{"formula": "MgNSe3", "sg": "R-3, #148", "xc": "PBEsol+D3(BJ)", "theoretical band-gap energy [eV]": 0.00}
{"formula": "rock-salt PbSe", "sg": "Fm-3m", "xc": "HSE06@PBE", "theoretical band-gap energy [eV]": 0.54, "expt.": "band gap = 0.26 eV (halite, 298 K)"}
{"formula": "HfTiS4", "sg": "P2/m", "case": "sheet, 2 layers", "xc": "DFT-LDA", "theoretical band-gap energy [eV]": 0.18}
{"formula": "(110)-oriented ordered Mg0.5Cd0.5Se surface", "sg": "I-42d, #122", "case": "8.5 Å thick", "xc": "PBE0@PBE", "theoretical band-gap energy [eV]": 3.62}